Simulation summary

According to r2SCAN, MgAl2Ge2 (10-11) (P-3m1) has a WF of 3.83 eV.
At the r2SCAN level, the (310) surface of ScTi4N5 (I4/m) shows a WF of 2.53 eV.
At the r2SCAN level, TaAlGe (110) (Fdd2) shows a WF of 4.44 eV.
According to r2SCAN, the (10-10) surface of CaGe2 (P63mc) has a WF of 3.80 eV.
At the r2SCAN level, V5GeSi2 (001) (Fmmm) shows a WF of 4.46 eV.
At the r2SCAN level, Mn3Ir (10-13) (P6_3/mmc) shows a WF of 4.21 eV.
According to r2SCAN, Ca4RuN4 (01-1) (P-1) has a WF of 2.69 eV.
At the r2SCAN level, the (210) surface of TiIrGe (Pnma) shows a WF of 4.57 eV.